We ran r²SCAN on an O atom (bonded to 2 Ga and 1 Zn; 1.61 Å from the defect) at interstitial H (charge -1; as a hydroxyl; nearest metals Ga at 2.4 Å, Ga at 2.5 Å, Ga at 2.5 Å, Ga at 2.6 Å and Zn at 2.6 Å) in amorphous Ga-Zn oxide (Ga:Zn = 5:1) (remark: not checked against measurements; a learned potential made the glass; metals trap two of the electrons; includes a lasting rearrangement of the glass; without the cell's charged background, about 0.2 eV higher per unit of positive charge; with the core hole its sign may differ) and found that its O 1s XPS binding energy shift (initial-state approximation) referenced to the mean of all O sites in the defect-free film is 0.03 eV and its initial-state O 1s core-level binding energy shift relative to the same atom in the defect-free structure is 0.32 eV.
When an O atom (neighbours Ga at 1.88 Å (which has 4 O), Zn at 1.91 Å (4 O), Zn at 1.94 Å (4 O), Zn at 2.35 Å (4 O); 2.41 Å from the defect) at interstitial H (charge -1; as H on metal; nearest metals Zn at 1.7 Å, Ga at 1.8 Å, Zn at 2.6 Å, Ga at 2.7 Å and Zn at 2.7 Å) in gallium zinc oxide (amorphous, 1 Ga per 1 Zn) is calculated with r²SCAN (remark: not checked against measurements; a learned potential made the glass; usually not the lowest form at this charge; without the cell's charged background, about 0.2 eV higher per unit of positive charge; with the core hole its sign may differ), the O 1s XPS binding energy shift (initial-state approximation) referenced to the mean of all O sites in the defect-free film is -0.32 eV and the initial-state O 1s core-level binding energy shift relative to the same atom in the defect-free structure is -0.98 eV.